Calculated properties

Calculations on a Co$_{3}$MnNbSi(02$\bar{2}$1) slab (R3m) with r²SCAN yield a surface energy of 2.54 J/m2. Calculations on La$_{2}$O$_{6}$TiV (P2$_{1}$/c) with r²SCAN yield a density of 6.42 g/cm³, an energy above competing phases of 21 meV/atom, a cohesive energy of 6.86 eV/atom and a states at Fermi level of 0.34 per eV per atom. Calculations on Ba$_{6}$Cu$_{3}$Ge$_{4}$Li$_{7}$MgS$_{24}$Si$_{2}$ (P1) with r²SCAN yield a density of 3.37 g/cm³, an energy above competing phases of 15 meV/atom and a cohesive energy of 4.19 eV/atom. With r²SCAN+rVV10, we obtain for F$_{3}$GaIn$_{5}$O$_{9}$Tl (P1) an energy of formation of -1.98 eV/atom. With r²SCAN, we obtain for B$_{2}$Co$_{3}$O$_{6}$ kotoite an energy of formation of -1.78 eV/atom. With r²SCAN+rVV10, we obtain for a neutral vacancy on the Mg sublattice in Bi$_{2}$MgTe$_{4}$ (C2/m) (Mg-rich) a defect formation energy of 2.78 eV. Calculations on Ga$_{2}$Ir$_{3}$Mn$_{2}$ (Immm) with r²SCAN yield a density of 13.98 g/cm³, an energy above competing phases of 52 meV/atom, a cohesive energy of 5.21 eV/atom and a states at Fermi level of 0.64 per eV per atom. With derived from HSE06, and from the study of self-trapping (r²SCAN+rVV10, with the carrier's self-interaction removed), we obtain for FLi$_{3}$O$_{8}$Tc$_{2}$ (Pnma) a computed band gap less the depth of the self-trapped hole's level of 2.72 eV. With r²SCAN, we obtain for a Ga$_{2}$NTa$_{3}$(211) slab (P4$_{1}$32) a work function of 3.83 eV. Calculations on Ac2Ti2O7 (Cmc21) with r²SCAN yield a net moment of 0.00 μB/atom. Calculations on Co$_{2}$N$_{4}$Sr$_{5}$ (P4/ncc) with r²SCAN yield a density of 4.39 g/cm³, an energy above competing phases of -13 meV/atom and a cohesive energy of 4.10 eV/atom. With r²SCAN+rVV10, we obtain for C$_{54}$La$_{7}$ (P$\bar{3}$1m) a mean surface energy of the equilibrium shape of 1.13 J/m², a share of the equilibrium shape on its main form of face of 64 %, a flatness of the equilibrium shape of 3.78, an elongation of the equilibrium shape of 1, a sphericity of the equilibrium shape of 0.68 and a formation energy of a 5 nm particle of 0.029 eV per atom.